## TiGeO₄ (Cmmm, No. 65)
r²SCAN results
mass that the first step gives off as O2: 17.3 %

## Ba₃H₅I (Cmcm, No. 63)
r2SCAN+rVV10 results
density: 4.67 g/cm³
energy above competing phases: 11 meV/atom
cohesive energy: 3.13 eV/atom

## MgIr₄B₄ (100) surface (P4₂/n, No. 86)
r²SCAN results
remark: perhaps lowered by a distortion
surface energy: 1.35 J/m²

## HfRh₃B (Pm-3m, No. 221)
r²SCAN results
bulk modulus: 243 GPa

## Ti2AlB6 (P6/mmm), dilute Cu solute
r²SCAN results
heat of solution of Cu: 1.50 eV
heat of solution of Cu at saturation: 2.14 eV
change of volume by one atom of Cu: 1.1 Å³
excess of the heat at saturation over that from the element: 0.63 eV

## zinc orthosilicate-III (Pnma, No. 62)
r2SCAN+rVV10 results
shear modulus: 36 GPa
Young's modulus: 95 GPa

## NbPd6Ag (Cmmm), (001) surface
r²SCAN results
remark: on (001), next to Nb and Pd
energy of H2's fragments side by side in r2SCAN: -0.65 eV

## Ga₂Al₄O₉ (P-3c1, No. 165)
r2SCAN+rVV10 results
magnetic moment: 0.00 μB per atom

## V6MnGe (Pm-3)
r²SCAN results
volume: 13.1 Å³ per atom

## Ba2SrWO6 (C2/m)
the study of doping limits (r2SCAN, against HSE06's band edges) results
n-type doping limit below the conduction-band bottom: -0.11 eV
p-type doping limit above the valence-band top: 1.31 eV

## strontium trisulfide (SrS₃) (Pc, No. 7)
HSE results
calculated least direct gap: 2.28 eV
calculated band gap with spin-orbit coupling: 2.27 eV

## Ba16Ti7SnSe32 (Cm)
HSEsol results
magnetic moment: 0.00 μB per atom

## Ti5Al2C3 (R-3m), interstitial Se
r²SCAN results
remark: with one Al atom pushed out of its site
volume that one added Se atom takes up: 7.4 Å³

## potassium peroxychromate (K₃Cr(O₂)₄) (I-42m, No. 121), ion: Cu, by: interstitial, directions: 1
r2SCAN (on a learned potential's structures, which DFT didn't relax again where its forces were small, with any size correction from that potential's own relaxations) results
migration barrier for interstitial Cu along the easiest path: 0.739 eV

## ThPtSi (110) surface (I4₁md, No. 109)
r²SCAN results
surface energy: 1.46 J/m²

## Ca₃Ga₂Ge₃ (114) surface (Pnma, No. 62)
r²SCAN results
work function: 3.71 eV